DFT results

tetragonal Ag₂InAlTe₄ (I4̄, tetragonal), self-trapped electron polaron; r2SCAN+rVV10 (remark: no self-trapped carrier was found); polaron binding energy 0.00 eV
monoclinic SrSn(PO₄)₂ (C2/c, monoclinic), self-trapped hole polaron; r²SCAN; polaron binding energy 0.99 eV; trap level above the valence band edge 2.43 eV; lattice distortion energy 1.44 eV; hopping energy barrier E_hop 0.34 eV
Cu2ZnSiTe3S (Cm), self-trapped electron; r²SCAN (remark: no self-trapped carrier was found); polaron binding energy 0.00 eV
monoclinic LaY₇O₁₂ (C2/c, monoclinic), self-trapped hole polaron; r²SCAN; polaron binding energy 0.56 eV; trap level above the valence band edge 1.66 eV; lattice distortion energy 1.10 eV